Calculated properties

With PBEsol on HSE06 geometries, we obtain for a Sc substitutional on Al complexed with a Hf substitutional on Al (Sc_Al–Hf_Al) in wurtzite AlN (charge 0, spin 1/2, about C1 symmetry, nucleus: Al with 4 N at 1.88 to 1.89 Å, 5.4 Å from the atom with the most spin) (remark: the isotropic part lacks core polarization) an isotropic ²⁷Al HFCC of 23.8 MHz and a ²⁷Al anisotropic hyperfine constant b (A∥ = a + 2b) of 0.78 MHz.